DFT results

Calculations on Hg on Si's site in alpha-quartz SiO2 [P3221] (charge -1, spin 1/2, about C2 symmetry, nucleus: Si with 4 O at 1.59 to 1.63 Å, 3.21 Å from the atom with the most spin, mean of 2 alike) with r²SCAN on HSE06 geometries yield a ∫(ρ↑ − ρ↓) dV over the atom's Voronoi cell of 0.001 electrons.